DFT results

## SrPb2Te3 (10-10) surface [#164], film thickness 11.9 Å
SOGGA results
surface formation energy: 0.55 J/m2